Computed values

crystal & space group & case & method & nearest-neighbour C–Se distance, charge state +2 [Å] & nearest-neighbour C–Se distance, charge state 0 [Å] & nearest-neighbour C–Se distance, charge state -1 [Å] & nearest-neighbour C–As distance, charge state -2 [Å] \\
\hline
monoclinic diarsenic triselenide & P21/c & carbon interstitial defect (C_i) & DD-RSH-CAM & 1.81 & 1.76 & 1.82 & 1.86 \\